Crystal; Space group; Case; Functional; Remark; Result
tetragonal LaRhNiSnAs; P4/nmm, no. 129; -; HSE12; -; DOS within ~0.4 eV of E_F 0.393 states/eV per atom
Nb2Ru; I4/mmm; neutral Ru vacancy, 27-atom cell; HSE06; -; DOS within ~0.4 eV of E_F 0.607 states/eV per atom
Sn7Ge6Si3; P3m1; neutral Sn-on-Ge antisite (site 5 of 6), 48-atom cell; r2SCAN; -; DOS within ~0.4 eV of E_F 0.129 states/eV per atom
monoclinic CoRhNi6Cu6; Pm, no. 6; -; PET-OMat-S (machine-learned potential); -; bulk modulus B 166 GPa
Y3Sc2In3N8; Cm; Mg substituting for Sc (site 2 of 2), 1 in 4; HSE06; -; "calculated max. energy gap near E_F 2.312 eV; calculated energy gap between occupied and unoccupied states 0.000 eV"
SrGa2Si2; P-3m1; (11-20) surface, 8.4 Å film; PBEsol; -; specific surface energy 0.73 J m-2
Na3Ba3AsSb2; -; slab model of the (10-10) surface, about 7 Å thick (on the ordered crystal's own axes); HSE12; -; calculated energy gap 0.87 eV
LiBaBO3; P21/c; Zn substituting for B, 12.5% Zn; BEEF-vdW; -; "net magnetic moment of the simulation cell (spin only) 1 μB; maximum spin magnetic moment on a single atom 0.296 μB"
hexagonal HfIrGe; P63mc, no. 186; neutral V_Ir, 36-atom cell; HISS; -; DOS within ~0.4 eV of E_F 0.376 states/eV per atom
Fr2TlRhF6; Fm-3m; Pb substituting for Tl, 1 in 4; M06-2X; -; "net magnetic moment of the simulation cell (spin only) 1 μB; maximum spin magnetic moment on a single atom 0.292 μB"
MnCu4In; P63mc; (10-10) surface, 12.7 Å film; r2SCAN; -; "DOS within ~0.2 eV of E_F 0.370 states/eV per atom; spin polarisation near the Fermi level -9.90 %"
tetragonal BaNb7O9; P4/mmm, no. 123; Zr_Nb (site 3 of 3), 1 in 14; r2SCAN; -; DOS within ~0.4 eV of E_F 0.230 states/eV per atom
tetragonal Y2PtAl; P4/mmm, no. 123; (110) surface, 7.5 Å film; r²SCAN+D3(BJ)+SOC; -; work function Φ 3.61 eV
cubic Ti3Sn; Pm-3m, no. 221; Au_Sn, 1 in 8; r2SCAN; -; DOS within ~0.4 eV of E_F 1.312 states/eV per atom
Ba3Al5; P63/mmc; neutral Ba vacancy (14-fold site), 32-atom cell; PBEsol+D3(BJ); -; DOS within ~0.4 eV of E_F 0.540 states/eV per atom
Sr4BiTe3; Pm-3m; neutral Te-on-Sr antisite (next to 2 Bi and 4 Te), 32-atom cell; PBEsol; -; DOS within ~0.4 eV of E_F 0.423 states/eV per atom
orthorhombic GeSiO4; Cmmm, no. 65; -; PBEsol; -; atomic volume 8.6 Å^3/atom
tetragonal Hf3MoRu2; P4/mmm, no. 123; -; MS-B86bl; -; DOS within ~0.2 eV of E_F 0.652 states/eV per atom
orthorhombic Nb3MoRu; Cmcm, no. 63; (110) surface, 8.7 Å film; r²SCAN+SOC; -; DOS within ~0.2 eV of E_F 0.734 states/eV per atom
orthorhombic IrRh3; Pmmm, no. 47; (110) surface, 8.8 Å film; SOGGA; -; work function Φ 5.31 eV
tetragonal CaAg2Ga2; P4/nmm, no. 129; neutral N_i, 30-atom cell, from the pure elements; SOGGA; doubtful: it includes the strain energy of another functional's geometry; formation energy 0.33 eV
D4 silver antimony telluride; -; (110) surface, 15.0 Å film; r2SCAN; -; "mean nearest-neighbour distance 2.922 Å; geometric slab thickness excluding atomic radii 12.21 Å; minimum nearest-neighbour distance 2.850 Å"
hexagonal Sc3Pd2In3; P-62m, no. 189; (10-10) surface, 6.4 Å film; HISS; -; work function Φ 3.78 eV
cubic Rh2CuAl; Fm-3m, no. 225; (110) surface, 10.4 Å film; WC; doubtful; DOS within ~0.2 eV of E_F 0.958 states/eV per atom